DFT-r2SCAN predicts that Y₄TlIn₃ (P4/mmm) has a small-sphere absorption in water over the 400–700 nm range of 15 μm²/μm³ and a small-sphere absorption in water over the 700–1350 nm range of 3.8 μm²/μm³.
DFT-r2SCAN gives V5Mn4Rh (P4/mmm) a small-sphere absorption in water over the 400–700 nm range of 12 μm²/μm³ and a small-sphere absorption in water over the 700–1350 nm range of 5.2 μm²/μm³.
r2SCAN+rVV10 gives Hg₃Te₂Se (Imm2) a small-sphere absorption in water over the 400–700 nm range of 13 μm²/μm³ and a small-sphere absorption in water over the 700–1350 nm range of 2.8 μm²/μm³.
DFT-r2SCAN gives CaCu₂Al₅ (Immm) a small-sphere absorption in water over the 400–700 nm range of 8.4 μm²/μm³ and a small-sphere absorption in water over the 700–1350 nm range of 4.7 μm²/μm³.